Simulation summary

| formula | symmetry | theory | result |
|---|---|---|---|
| monoclinic Pt$_{2}$SnSb$_{3}$ | Pm, No. 6 | DFT-PBEsol | ΔE$_{f}$ -0.5 eV per atom |
| monoclinic MgAgInS$_{3}$ | Cm, No. 8 | DFT-PBEsol | electron effective mass 0.15 m_0 |